Calculated properties

Q: What does HSE06 give for Cr on Si's site in diamond cubic Si (Fd-3m) (charge 0, spin 1, about Td symmetry, nucleus: Si with 4 Si at 2.35 to 2.36 Å, 3.87 Å from the atom with the most spin, mean of 12 alike) (remark: may be spin-contaminated; the isotropic part lacks core polarization)?
A: The isotropic ²⁹Si hyperfine parameter A_iso is -6.89 MHz and the axial component b of the ²⁹Si hyperfine tensor (A∥ = a + 2b) is 0.30 MHz.